First-principles data

Formula & Space group & Theory & ΔE(VB1–VB2) [eV] \\
\hline
MgAgNaBr$_{4}$ & #74 & r2SCAN+rVV10 & 0.03 \\
YHo$_{2}$K$_{3}$O$_{6}$ & #12 & r²SCAN & 0.00 \\
VF$_{5}$ & #4 & r2SCAN+rVV10 & 0.00 \\
Cs4KReO6 & C2/m & r²SCAN & 0.01 \\
LiCuZrSeS2 & Cmcm & r²SCAN & 0.22 \\
NdSmGeBr2 & P3m1 & r2SCAN+rVV10 & 0.00 \\
PdYF$_{5}$ & #2 & r²SCAN & 0.21 \\
Sn$_{2}$K$_{2}$S$_{5}$ & #15 & r2SCAN+rVV10 & 0.13 \\
IrSc$_{3}$O$_{6}$ & #148 & r²SCAN & 0.00 \\
C$_{8}$H$_{34}$Al$_{2}$N$_{6}$O$_{16}$P$_{4}$ & #2 & r2SCAN+rVV10 & 0.04 \\
AuBiSrTe$_{3}$ & #11 & r2SCAN+rVV10 & 0.47 \\
Cs3NaRe6(CN)6Se8 & Pmn21 & r²SCAN & 0.00 \\